Calculated properties

tetragonal MnLaAs₂ (space group P4/nmm) | r2SCAN meta-GGA | mean Bader charge (La): 1.57 e | mean Bader charge (Mn): 0.61 e | mean Bader charge (As): -1.09 e
monoclinic PaSc₂Na₂Se₆ (space group C2/m) | r2SCAN+rVV10 | mean Bader charge (Na): 0.86 e | mean Bader charge (Sc): 1.81 e | mean Bader charge (Pa): 2.10 e | mean Bader charge (Se): -1.24 e